First-principles data

## single Cl-for-O substitution in amorphous-phase InGaZnO4, charge +1, as a chloride ion, with Cl bonded to Ga at 2.35 Å, Zn at 2.47 Å, In at 2.63 Å
r²SCAN results
remark: a learned potential made the glass
wavenumber of the highest harmonic normal mode of the defect in a frozen host: 272 cm⁻¹
Bader effective charge of that Cl: -0.67 e